First-principles data

[r2SCAN ΔSCF on r2SCAN+rVV10 geometries] a-SiO2 (4.1 Si-CH3/nm²), surface C atom (bonded to 3 H, and to F of the adsorbate; 1.4 Å below the adsorbate-free surface's top heavy atom) beside reacted XeF2 (split into Xe (with no bond to the surface), CH3F (with CH3 from the slab, with no bond to the surface) and F (on Si)), coverage 0.69 per nm² (remark: its lab check passed, but had no case like this; one small patch, and a learned potential made the glass; other products may be lower): C 1s binding energy (referenced to the vacuum level of the adsorbate-free surface, calibrated to one measured line) = 291.90 eV